amorphous InGaZnO4 of low density (4.75 g/cm³), H atom (neighbours In at 1.85 Å (which has 4 O), In at 2.04 Å (5 O); nearest O at 2.77 and 2.81 Å) at an O vacancy holding one H (charge -1; as H on metal; the missing O was bonded to 2 In and 1 Ga; nearest metals Ga at 1.9 Å, In at 2.0 Å, In at 2.2 Å, Zn at 3.3 Å and Zn at 3.4 Å) by LAK on r2SCAN geometries (remark: such values missed their lab check, which had only other elements; a learned potential made the glass; the structure isn't a minimum in HSE06; metals trap two of the electrons, and in HSE06 such forms are almost never as stable as charge +1) → nuclear quadrupole coupling constant C_Q of ²H 0.054 MHz, electric-field-gradient (EFG) asymmetry η 0.23